First-principles data

formula	space group	method	density of electronic states g(E) within roughly 0.2 eV on either side of the Fermi level [states/eV per atom]
HfTiBS	P63mc	DFT-r2SCAN	0.432
Sc2TiGaC	P4/mmm	SCAN	0.453